Computed values

formula	symmetry	system	functional	remark	result
the gas-phase dissociative ionization e⁻ + SnMe3(OAc) → SnMe3 + OAc⁺ (rearranged) + 2 e⁻	-	-	PBE0-D3(BJ)//ωB97X-D3(BJ)	not checked against measurements	reaction threshold energy from thermochemistry at 0 K 11.80 eV
neutral Cl atom interacting with a neutral Sc atom in vacuum	-	screened-to-unscreened ratio of the internuclear potential, for the lowest state found	scalar-relativistic r2SCAN	not checked against measurements	screening function Φ(R = 1 Å) 0.0152; screening function Φ(R = 1.1 Å) 0.0111; screening function Φ(R = 1.2 Å) 0.00818; screening function Φ(R = 1.3 Å) 0.00561; screening function Φ(R = 1.4 Å) 0.00363; screening function Φ(R = 1.5 Å) 0.00208
an O vacancy with added 2 H near the interface of amorphous HfO2 on amorphous InGaZnO4	-	0.0 Å into the amorphous HfO2 from interface 1	HSE06	one site in one model; includes a wider rearrangement of the stack; a lower structure may be missing; the passivant doesn't stay bonded at the defect; not checked against measurements	EB (positive = exothermic binding) from 2 atomic H, same charge +2 on both sides of the reaction 4.40 eV
Cu2O(100) slab with 5.6 bridge-bonded OH per nm² (native Cu oxide model)	-	reaction Ru(EtCp)2 → C14H17Ru* + H* (by C-H scission, and then H2O leaves to the gas; Ru(EtCp)2 = bis(ethylcyclopentadienyl)ruthenium) at a full inhibitor layer of acetic acid (bound by AcOH + OH* → C2H3O2* + H2O; 5.6 per nm²), less one molecule per cell,, lateral cell area 1.43 nm², under 10 Pa of gas	transition-state theory on optB88-vdW//r2SCAN+rVV10	not checked against measurements; with estimated vibrations	log10 of the site-normalized net reaction rate in s⁻¹ at 150 °C, with competing channels neglected -14.5; log10 of the site-normalized net reaction rate in s⁻¹ at 250 °C, with competing channels neglected -11.5; log10 of the site-normalized net reaction rate in s⁻¹ at 350 °C, with competing channels neglected -9.7
the gas-phase reaction IrCp(C2H4)2 + NH3 → Ir(NH2)(C2H4)2 + CpH	-	-	PBE0-D3(BJ)	not checked against measurements	ΔrH(298 K) 217.7 kJ/mol; entropy of reaction, ΔS_rxn (T = 298 K, P = 1 bar) 38 J/(mol K)
bixbyite In2O3	Ia-3	interstitial O next to interstitial O, in its lowest form at each charge	HSE06	not checked against measurements	CTL (0/-2) referenced to the valence band edge, cell volume changed hydrostatically by -1.5% 2.425 eV; CTL (0/-2) referenced to the valence band edge, cell volume changed hydrostatically by +1.5% 2.395 eV; (0/-2) transition level above the valence band maximum under -2% biaxial (001) in-plane strain, for the lowest-energy orientation 2.410 eV; (0/-2) transition level above the valence band maximum under +2% biaxial (001) in-plane strain, for the lowest-energy orientation 2.375 eV; defect level E(0/-2) − Ev in the most stable orientation, uniaxially stressed along [110] to -1% strain 2.415 eV; defect level E(0/-2) − Ev in the most stable orientation, uniaxially stressed along [110] to +1% strain 2.422 eV
electron-impact cracking of TaF(OH) gas to Ta(OH)⁺ + F + 2e⁻	-	-	B2GP-PLYP-D3(BJ)//ωB97X-D3(BJ)	not checked against measurements; a ground state's spin is unsure	reaction threshold energy from thermochemistry at 0 K 13.53 eV
amorphous Al2O3 with F (rearranged, 2.7 O replaced per nm², 2 F added per O removed)	-	removal of one surface atom as AlF3(g), in-plane supercell area: 1.11 nm2	HSE06//r2SCAN+rVV10	not checked against measurements; an upper bound; one patch of a glass that a learned potential made	lowest removal energy found among the sites, with any ligands supplied by the surface 2.29 eV
5-atom Au nucleus on an Al(111) substrate	-	most stable cluster geometry obtained, surface reaction not included	r2SCAN+rVV10	this method missed its lab check; a larger cell may hold a lower, longer shape	island binding energy per atom with respect to well-separated adatoms (> 0 if bound) 0.17 eV; single-atom removal energy, referenced to an isolated adatom on the surface 0.26 eV; E_form per atom (vs. bulk metal) -0.05 eV; average binding energy per atom of the supported cluster, free-atom reference (positive = bound) 3.87 eV; energy cost of dividing into two surface-bound clusters with 3 and 2 atoms 0.26 eV
initially bare α-quartz SiO2(0001), closed by siloxane bridges, after adsorbing 0.7 HBr per nm²	-	1.44 nm² cell	r2SCAN+rVV10	a rebuilt layer, which a real surface needn't reach	HOMO level of the slab's upper half relative to vacuum -8.19 eV; local LUMO energy in the slab's upper half (vacuum level as zero) -2.12 eV
charge-compensated Yb-doped tetragonal HfO2 (P42/nmc) with Yb on 6.25% of cation sites and vacancies on 1.56% of O sites	-	zero stress, one Hf30Yb2O63 special quasirandom structure (SQS)	r2SCAN+rVV10	not checked against measurements	average high-frequency dielectric constant ε∞ 4.72
non-crystalline In–Ga–Zn oxide with [In]:[Ga]:[Zn] = 3:2:1	-	Ga atom (bonded to 4 O; 3.22 Å from the defect) at interstitial H (charge -1; as H on metal; nearest metals In at 1.7 Å, Zn at 2.8 Å, In at 3.1 Å, Ga at 3.2 Å and Ga at 3.2 Å)	HSE06 on r2SCAN geometries	such values missed their lab check; a learned potential made the glass; usually not the lowest form at this charge	⁷¹Ga quadrupole coupling constant (C_Q) -19.9 MHz
baddeleyite (zirconium oxide)	-	substitutional C impurity at the O site (CO), charge +2, spin 1, on the O site with 3 Zr at a mean 2.09 Å, about C1 symmetry, nucleus: O with 1 C at 1.32 Å and 2 Zr at 2.19 to 2.23 Å, 1.32 Å from the atom with the most spin	r2SCAN on HSE06 geometries	this charge is never the stable one; the ground state is unsure	¹⁷O CQ -5.53 MHz; local spin population from Voronoi analysis 0.252 electrons
amorphous InGaZnO4 of low density (4.75 g/cm³)	-	O atom (bonded to 2 In, 1 Ga and 1 Zn; 2.59 Å from the defect) at an O vacancy (charge 0; the missing O was bonded to 3 In and 1 Ga; nearest metals In at 2.0 Å, Ga at 2.0 Å, In at 2.2 Å, In at 2.5 Å and Zn at 3.5 Å)	LAK on r2SCAN geometries	such values missed their lab check; a learned potential made the glass	¹⁷O C_Q -2.07 MHz
β-gallia	-	vacancy-H pair (Va_O–H_i), O site, CN = 3 (Ga), d_avg = 1.91 Å, M = 0 μB (q = +3), 1 μB (q = +2), metastable at q = +3	DD-r2SCAN	it has rearranged away from the named sites; one charge is never the lowest (negative U); the pair isn't bound at some charges; one vibration describes it poorly; such values missed their lab check	Huang–Rhys factor in charge state +3, starting from the geometry of charge state +2 66; 1D effective phonon energy ħΩ, charge +3, +3/+2 CCD 27 meV; 1D effective phonon energy ħΩ, charge +2, +3/+2 CCD 31 meV
amorphous SiOCN (hydrogen content 11 at.%, cell composition Si40O40N18C10H14)	-	one NH3 molecule, bottleneck in one amorphous cell, ringed by 10 Si, 3 N and 7 O atoms, centred 2.12 Å from the closest atom of the unperturbed matrix, shortest contact d(H–H) = 1.96 Å	rev-vdW-DF2 on r2SCAN+rVV10 geometries	not checked against measurements; the glass is a bond-switching model	Ea for permeation (highest transition state on the easiest route through the glass vs. the free gas) -0.12 eV; Ea for diffusion (highest transition state on the easiest route through the glass vs. the most stable site) 0.52 eV
WF6 on an otherwise clean Ru(0001) surface	-	adsorbed as the whole molecule, 0.99 per square nanometre	rev-vdW-DF2	-	shortest W-Ru bond length between adsorbate and surface 2.44 angstrom
neutral Li atom interacting with a neutral Ar atom in vacuum	-	most stable electronic state found within the spin-unrestricted approach	scalar-relativistic r2SCAN	-	twice the total spin projection (2S_z) at 0.6 Å 1; twice the total spin projection (2S_z) at 0.7 Å 1; twice the total spin projection (2S_z) at 0.8 Å 1; twice the total spin projection (2S_z) at 0.9 Å 1; twice the total spin projection (2S_z) at 1 Å 1; twice the total spin projection (2S_z) at 1.1 Å 1
the reaction H2* + I* → HI* + H* on Al-terminated Al3Ta(110)	-	-	rev-vdW-DF2	not checked against measurements	ΔrE for separately adsorbed species 1.56 eV
Σ55 (756)[11-2] symmetric tilt grain boundary in bcc Ta	-	-	PBEsol + Landauer transport	the same calculation in r2SCAN missed its lab check	area-normalized resistance 0.557 fΩ m²; average probability of electron reflection 49.6 %; Landauer conductance per unit cross-sectional area 0.8904 ×10¹⁵ S/m²
MnP-structured polycrystalline NiSi metallization line with a 1 nm insulating liner	-	trench twice as deep as wide, 295 K, diffuse walls, no grain boundaries	r2SCAN + a Boltzmann-Landauer line model	not checked against measurements; some of the line model's inputs missed their lab checks	R_line per unit length at trench CD = 12 nm 783 Ω/μm
clean W(110) surface versus an a-SiO2 surface with 4.1 OH groups per nm²	-	initial uptake of HfI4 after the inhibitor acetic acid (100 Pa; a full layer wherever it stays), precursor partial pressure 10 Pa	transition-state theory on r2SCAN+rVV10 (no better than guessing on published processes)	this method missed its lab check on sticking probabilities; first steps on ideal surfaces, not a film's selectivity; one patch of a glass that a learned potential made; the reference surface relaxed to a lower form; the slab has a lower form; this approach missed its lab check on selectivity; uptake on SiO2 may be too high; uptake on W(110) may be too low	log10 of the ratio of the uptake rate on W(110) to that on SiO2 at 150 °C -49.3; log10 of the ratio of the uptake rate on W(110) to that on SiO2 at 250 °C -40.9
SiMe3(NMe2) adsorbed on bare monoclinic HfO2(001)	-	adsorbed as the whole molecule, 0.95 per square nanometre	ωB97M-V//r2SCAN+rVV10	not checked against measurements; the surface is metastable, as it has a lower form; a bond of the surface opens	adsorption energy (negative if bound) -1.71 eV
amorphous In-Ga-Zn oxide (In:Ga:Zn = 2:1:3)	-	-	DD-PBE0	a learned potential made the glass	optical dielectric constant 3.84